DFT results

According to r2SCAN+SOC, AcCl₃ (P6₃/m) has a valence-band spin splitting Δv of 0.00 meV, a valence-band spin-splitting coefficient α of 0.00 eV Å, a magnitude of the conduction-band spin splitting of 0.00 meV and a conduction-band spin-splitting coefficient α of 0.00 eV Å.
According to r2SCAN+rVV10, Tl₃Sr₂PaS₆ (C2/m) has a Pugh's ductility index (B/G) of 1.90, a longitudinal wave velocity of 3.44 km s⁻¹, a transverse elastic wave velocity vt of 1.91 km s⁻¹, an average acoustic velocity of 2.13 km s⁻¹, a Debye temp. of 208 K and a minimum lattice thermal conductivity of 0.44 W/(m K).
According to DFT-r2SCAN, SrAl₃CmO₇ (Cmm2) has a minimum Al–O interatomic distance of 1.73 angstrom, a Cm–O nearest-neighbor distance of 2.33 angstrom and a minimum Sr–O interatomic distance of 2.55 angstrom.
According to r2SCAN shifted to the HSE06 gap, HfH₂S (R3m) has a theoretical onset energy in excess of the band gap Eg of 0.13 eV, a lowest photon energy with direct absorption coefficient α_dir ≥ 10 μm⁻¹ of 1.25 eV, a direct optical absorption coefficient α at λ = 589 nm of 25 per μm and an ideal PCE at 0.5 μm absorber thickness (direct transitions only) of 28.6 %.
According to r2SCAN+SOC, HgIn₄I₂Cl₂ (C2/m) has a valence-band spin splitting Δv of 0.00 meV, a valence-band spin-splitting coefficient α of 0.00 eV Å, a magnitude of the conduction-band spin splitting of 0.00 meV and a conduction-band spin-splitting coefficient α of 0.00 eV Å.
At the DFT-r2SCAN level, Li₃PrAs₂ (P-3m1) shows an in-plane electron effective mass m*ab of 0.27 m_e and an effective mass of electrons along the crystallographic c axis of 0.42 m_e.
According to r2SCAN+U, Yb₂V₂O₇ (Fd-3m) (remark: One compound that might be among its lowest competing phases, Yb2V3O9 (structure by analogy, space group P1, with 28 atoms in its primitive cell), went uncalculated, so the energy above the hull may be too low) has a formation energy relative to the convex hull of 23 meV atom⁻¹.
At the DFT-r2SCAN level, hcp Fe shows a net magnetization of 2.65 T and a DOS spin polarization at EF of -74 %. As measured, Fe (cubic) has a saturation magnetisation of 2.15 T (298 K).